Computed values

- BaFeO3 in R3m, No. 160: r²SCAN+U formation energy -2.21 eV per atom
- IrB3S3 in Cm, No. 8: r2SCAN shear modulus 139 GPa, Young's modulus 326 GPa
- Bi2Hg5Si4F36 in P-3, No. 147: r2SCAN electronic permittivity 2.48, lowest optical vibration at Γ 17 cm⁻¹, highest vibration at Γ, with the longitudinal shift 825 cm⁻¹
- VIr3 in Pm-3m, No. 221, (111) surface plane: PBE surface energy 2.52 J/m²
- Yb3SiO in Pnma, No. 62, (021) surface plane: r²SCAN+rVV10 surface energy 1.35 J/m²
- K2Zn2BeO4 in P-1, No. 2: r2SCAN energy above competing phases 24 meV/atom
- SnMo6Se8 in R-3: r²SCAN+rVV10 net magnetic moment 0.00 μB per atom
- τ-Co23B6, (111) surface plane: RPBE adsorption energy of N by RPBE -0.80 eV, adsorption energy of O by RPBE -0.26 eV, adsorption energy of N less that of O by RPBE -0.53 eV
- RuIrP in Pnma, No. 62: PBEsol calculated band gap 0.00 eV
- Lu5In3 in P63/mcm, No. 193: PBE density 9.28 g/cm³, energy above competing phases 9 meV/atom, cohesive energy 3.81 eV/atom, states at Fermi level 1.16 per eV per atom
- BaRhGe3 in I4mm: PBE volume 21.6 Å³ per atom
- YCuSe2 in P3m1, No. 156: HSE06 calculated least direct gap 2.49 eV